gaseous diisopropyltellurium (Te(iPr)2), Te atom (bonded to 2 C), molecule in vacuo / PBEsol ΔSCF on r²SCAN+rVV10 geometries (remark: its lab check passed, but lacked some of these elements; its calibration, in a metal, may not carry over) / Te 3d5/2 BE (vs. E<sub>vac</sub>, one-point calibration to experiment): 578.83 eV